Simulation summary

C16H18O3 [P21] was studied in HSE, where its calculated band gap equals 3.42 eV.